Computed values

compound, symmetry, system, method, remark, result
Sr-La compound SrLa, P-6m2, -, DFT-PBEsol, -, density of states within about 0.2 eV of the Fermi energy 1.698 states/eV per atom; average v_F 2.301 10⁵ m/s
FeB-type TiSi, Pnma, "(100) surface, 6.5 Å film", BLYP, doubtful, density of states within about 0.2 eV of the Fermi energy 0.640 states/eV per atom